Calculated properties

## m-hafnia, Te incorporated on the O sublattice, O site with 3 Hf ligands, mean bond length 2.08 Å, net spin moment 0 μB when the charge is +2 and 1 μB when it is +1
DFT-HSE06 results
remark: it has rearranged away from the named sites; one charge is never the lowest (negative U); the host also self-traps holes; such values missed their lab check
photoluminescence linewidth at 0 K for recombination of a valence-band hole with the defect in charge state +1: 0.48 eV